Calculated properties

amorphous gallium zinc oxide with an atomic Ga:Zn ratio of 1:5, Zn atom (bonded to 4 O; to 5 O without the defect; 2.27 Å from the defect) at an O vacancy holding one H (charge +1; as H on metal; the missing O was bonded to 1 Ga and 3 Zn; nearest metals Ga at 1.7 Å, Zn at 2.0 Å, Zn at 2.3 Å, Zn at 2.4 Å and Zn at 3.4 Å) by LAK on r2SCAN geometries (remark: such values missed their lab check; a learned potential made the glass) → quadrupole coupling C_Q of ⁶⁷Zn -29.6 MHz
Mn substituting for Ni at the Σ5 (210)[001] symmetric tilt grain boundary in CsCl-type NiAl, 5.45 solute atoms per nm² by DFT-LDA (remark: the solute changed the boundary's structure) → magnetic moment of the Mn solute 2.67 μB
wurtzite AlN (P63mc), Ge on Al's site next to Zr on Al's site, charge -1, spin 1/2, about Cs symmetry, nucleus: Al with 4 N at 1.85 to 1.90 Å, 3.34 Å from the atom with the most spin, mean of 2 alike by HSE06 hybrid DFT (remark: the isotropic part lacks core polarization) → isotropic ²⁷Al hyperfine coupling a 22.0 MHz, axial ²⁷Al hyperfine coupling b (A∥ = a + 2b) 1.36 MHz
Si(110) with a monolayer of H (one on each outermost Si atom), etch step (*Si)(*SiH)2Si(OH) + H2O(g) + NH3(g) → (*SiH)2Si(OH)2 + *SiH + NH3(g) (H2O breaking the Si-Si back bond, with NH3 as the proton's relay), supercell cross-section 1.25 nm² by r2SCAN+rVV10 → zero-point correction to the co-adsorption energy of both molecules before reaction 0.17 eV, zero-point correction to the reaction energy (from the separated reactants to the separated products) -0.01 eV
amorphous gallium zinc oxide with an atomic Ga:Zn ratio of 1:2, Zn atom (bonded to 4 O; 3.65 Å from the defect) at interstitial H (charge -1; as a hydroxyl; nearest metals Zn at 2.4 Å, Zn at 2.4 Å, Zn at 2.4 Å, Zn at 2.7 Å and Ga at 2.9 Å) by r2SCAN meta-GGA (remark: not checked against measurements; a learned potential made the glass; it may ionize in a larger cell; metals trap two of the electrons, and in HSE06 such forms are almost never as stable as charge +1; includes a lasting rearrangement of the glass; without the cell's charged background, about 0.2 eV higher per unit of positive charge; with the core hole its sign may differ) → initial-state Zn 1s binding-energy shift (relative to its element's mean in the defect-free film) -0.24 eV, initial-state Zn 1s binding-energy shift (relative to the same atom without the defect) 0.02 eV
freestanding (110)-oriented rutile TiO2 (P42/mnm) film 4 cation layers thick, 2×1 supercell of 38 Å², on each face 1 O sites each replaced by 2 Cl by r2SCAN on r2SCAN+rVV10 geometries (remark: not checked against measurements; these methods wrongly put other TiO2 phases below rutile) → energy relative to the bulk rutile (P42/mnm) phase and free HCl and H2O at 0 K 96.8 meV per cation
gas-phase addition MoO2(pentane-2,4-dionato)2 + HCHO → Mo(HCOO)(pentane-2,4-dionato)2(OH), acac: acetylacetonate by transition-state theory with Eckart tunneling on PW6B95-D3(BJ)//ωB97X-D3(BJ) (remark: not checked against measurements; needs a change of spin, so may be far slower; may be far slower at low pressure; a path in another spin may be far faster) → log10 of the rate constant in cm³ molecule⁻¹ s⁻¹ (100 °C, triplet path, high-pressure limit) -44.4, log10 of the rate constant in cm³ molecule⁻¹ s⁻¹ (200 °C, triplet path, high-pressure limit) -37.9, log10 of the rate constant in cm³ molecule⁻¹ s⁻¹ (300 °C, triplet path, high-pressure limit) -33.7, log10 of the rate constant in cm³ molecule⁻¹ s⁻¹ (400 °C, triplet path, high-pressure limit) -30.6
tetragonal (P42/nmc) ZrO2 with Mg on 6.25% of the cation sites and Mo on 6.25% of the cation sites, stress-free, one quasi-random Zr28Mg2Mo2O64 cell by DFT-LDA (remark: not checked against measurements) → shortest edge of the pseudocubic cell 5.025 Å, middle edge of the pseudocubic cell 5.048 Å, longest edge of the pseudocubic cell 5.123 Å
reaction MoCp2Cl2* → MoCpCl2* + (Cp)* on Mo(110) precovered with 14.3 Al per nm², cell cross-section 1.75 nm^2 by harmonic transition-state theory on rev-vdW-DF2 (remark: this method missed its lab check on clean surfaces' barriers; only an estimate, as no saddle converged; may be too fast, as any rise to the separated fragments isn't counted) → log10 of the forward rate constant in s⁻¹ (200 °C) 1.6, log10 of the forward rate constant in s⁻¹ (300 °C) 3.5, log10 of the forward rate constant in s⁻¹ (400 °C) 4.9, log10 of the reaction probability per collision from the gas (300 °C) -0.2
amorphous HfO2 with 6.7 F per nm², surface Hf atom (bonded to 3 O and 4 F, and to O of the adsorbate; 2.7 Å below the adsorbate-free surface's top heavy atom) beside intact adsorbed N2O, coverage 0.84 per nm² by PBEsol ΔSCF on r2SCAN+rVV10 geometries (remark: its lab check passed, but had no case like this; one small patch, and a learned potential made the glass; the surface is metastable, as it has a lower form; less sure for a transition metal in a compound) → core-level Hf 4f7/2 binding-energy shift (relative to the substrate's own line) 0.88 eV
the gas-phase reaction NiHBr → Ni + HBr by CCSD(T)//PBE0-D3(BJ) (remark: not checked against measurements; the saddle lies below the separated products; the program warned about an electronic state) → activation enthalpy at 298 K (one step) 176.7 kJ/mol
H-decorated O vacancy near the interface of amorphous Al2O3 on amorphous InGaZnO4, 0.4 Å into the a-Al2O3 from interface 2 by HISS (remark: one site in one model; the defect moves or rebonds away from this site; an unsure charge correction; a lower structure may be missing; the passivant doesn't stay bonded at the defect; its depth differs with its charge; not checked against measurements) → binding energy (positive if bound) relative to a free H atom (Fermi level at mid-gap of amorphous InGaZnO4) 4.39 eV, binding energy (positive if bound) relative to a free H atom (Fermi level at the CBM of amorphous InGaZnO4) 2.61 eV
the reaction CH3CH2I* → C2H5* + I* on Rh(111) precovered with 1.9 acac per nm², 1.57 nm² cell, acac: acetylacetonate by optB88-vdW//rev-vdW-DF2 (remark: not checked against measurements) → reaction energy (each species adsorbed separately) -1.41 eV
gallium vacancy near the interface of SiO2 with the two polar faces of GaN, GaN (0001) Ga-face against SiO2, interface 1, 0.6 Å into GaN, site bonded to 3 N + 1 O by HSE06 hybrid DFT (remark: one site in one model; this method missed its lab check) → isotropic N-14 hyperfine coupling of the atom with the most spin (charge state -2) 36.1 MHz
adsorbate-free Ta(110), O atom (in CH2O; bonded to C, and to 2 Ta of the surface) of the adsorbed product of the step OMe* → H2C=O* + H* (earlier: OMe is adsorbed alone), at a coverage of 0.81/nm² by r2SCAN ΔSCF on r2SCAN+rVV10 geometries (remark: the product may have lower forms) → core-level O 1s binding energy (from the Fermi level, calibrated to one measured line) 531.48 eV
dissociation of SiH3CH3* into SiH2CH3* and H* on the Si-terminated C54 TiSi2(111) surface precovered with 15.4 F atoms/nm², cell cross-section 1.36 nm^2 by rev-vdW-DF2 (remark: this method missed its lab check on clean surfaces' barriers; the layer has a lower arrangement that the search missed; the surface itself rearranges; counts from the reactant's rearranged layer; the top may be too high, as its layer is in a higher form than the reactant's; may include a further rebuilding of the surface) → energy of the transition state relative to the gas-phase reactant 1.74 eV
splitting of adsorbed SiH2Cl2 into adsorbed SiH2Cl and one Cl adatom on the Si-terminated (112) face of tetragonal WSi2 precovered with chlorine at an areal density of 8.0 atoms/nm², cell cross-section 1.24 nm^2 by rev-vdW-DF2 (remark: this method missed its lab check on clean surfaces' barriers; the layer has a lower arrangement that the search missed; the barrier may be too high, as the path starts above the reactants' lowest state; the surface itself rearranges; counts from the reactant's rearranged layer; the top may be too high, as its layer is in a higher form than the reactant's; may include a further rebuilding of the surface) → energy of the transition state relative to the gas-phase reactant 1.91 eV, energy of the transition state less that on the clean surface, both relative to the gas 1.81 eV
short-circuited TiN(111)/Al0.67Sc0.33N(0001)/TiN(111) capacitor with a wurtzite film and Ti-terminated electrodes, 8 cation planes thick, ordered alloy with zigzag chains of the rarer cation, rock-salt TiN strained to fit the film, abrupt single-domain model, polarized from bottom to top, with one added N atom in the top electrode, one per 55 Å², neutral cell, planes counted from the interface that the polarization points away from by r2SCAN+rVV10 (remark: not checked against measurements; the electrode is strained by up to 5.6%) → density of states at the Fermi level in cation plane 7 0.0071 per eV per cation, density of states at the Fermi level in cation plane 8 0.027 per eV per cation
bare Pt(111), ordered monolayer of the phosphonic acid C12H27O3P (R-PO(OH)2 → RPO3* + H2, R = dodecyl) by optB88-vdW on rev-vdW-DF2 geometries (remark: not checked against measurements; a small difference, which magnifies errors) → reaction energy per added molecule (on going from 3.75 to 4.28 per nm², negative if favourable) -1.7 eV, reaction energy per added molecule (on going from 4.28 to 5.00 per nm², negative if favourable) -0.8 eV
near-interface V_Ga at Al2O3/Ga-terminated GaAs(001), 3.2 Å deep in GaAs, measured from interface 1 (upper cation-terminated (001) face of GaAs against Al2O3), 4 As neighbours by HSE06 hybrid DFT (remark: one site in one model) → net spin moment (charge state -2) 1 μB, shortest distance across the vacancy, As-As (charge state -2) 3.53 Å, largest Hirshfeld spin of one atom, on As (charge state -2) 0.45 μB
interstitial O near the interface of Al2SiO5 on GaN(0001), 1.3 Å into the GaN from interface 2, the N face, (000-1), of GaN against Al2SiO5, bonded to 4 Ga at charge +2, bonded to 3 Ga at charge -2 by TASK (remark: one site in one model; includes a wider rearrangement of the stack; the same calculation in HSE06 missed its lab check) → transition level above valence band of GaN (0/-2) 2.13 eV
adsorbate-free Ru(0001), band of the C-C stretch of CH bonded to two C (mixed with the bend of CH bonded to two C and Ru; C-C stretch of CH bonded to two C and Ru; one mode per cell) at the reacting site before the step C5H5* + H* → CpH (earlier: CpH dissociates at a bond to H), supercell cross-section 1.0 nm² by r2SCAN+rVV10 (remark: such values missed their lab check in r2SCAN+rVV10) → harmonic wavenumber 1311 cm-1, harmonic wavenumber with D in place of H 1279 cm-1
P-4m2 InAlP2 doped with 3.4×10^20 cm^-3 Te on P sites (1.56% substitution), ordered alloy, periodic array of neutral dopants, at the undoped r2SCAN lattice, site symmetry mm2 by r2SCAN meta-GGA (remark: not checked against measurements) → mean nearest-neighbor distance of Te 2.751 Å, shortest nearest-neighbor distance of Te 2.676 Å, longest nearest-neighbor distance of Te 2.826 Å, displacement of Te from the lattice site 0.04 Å, mean nearest-neighbor distance of the replaced atom in the undoped host 2.463 Å
reaction Ta(NH3)Cp(CO)4* → Ta(NH3)Cp(CO)3* + CO* on N-terminated ε-TaN(10-11) by RPBE//rev-vdW-DF2 (remark: this method puts whole depositions too far uphill) → reaction energy (each species adsorbed separately) -0.99 eV